Calculated properties

HSE06 on r²SCAN geometries run on amorphous InGaZnO4 (cooled at 270 K/ps), O atom (bonded to 2 In and 1 Ga; 3.40 Å from the defect) at an O vacancy holding one H (charge +1; as H on metal; the missing O was bonded to 2 In and 2 Zn; nearest metals In at 1.9 Å, In at 2.4 Å, Zn at 2.8 Å, Zn at 2.8 Å and Zn at 3.0 Å) (remark: such values missed their lab check; a learned potential made the glass) finished: ¹⁷O NMR quadrupolar coupling parameter C_Q = 5.04 MHz